Computed values

We ran r²SCAN on Al3Ir2 [P63/mmc] (at a pressure of 6 GPa) and found that its density of states within about 0.2 eV of the Fermi level is 0.308 states/eV per atom.
We ran r2SCAN+D3(BJ)-ATM+SOC on phi-AgIn2 ([110] axis strained uniaxially by +1.5%) and found that its density of states within about 0.2 eV of the Fermi level is 0.379 states/eV per atom.
When Ru2YZn3 [P6/mmm] is calculated with WC, the density of states within about 0.2 eV of the Fermi level is 0.741 states/eV per atom.
We ran r2SCAN+SOC on GaIn2Mg3Sr3 [P-62m] (at the lattice parameters of Ca3Mg3In2Ga) (remark: doubtful) and found that its density of states within about 0.2 eV of the Fermi level is 0.549 states/eV per atom.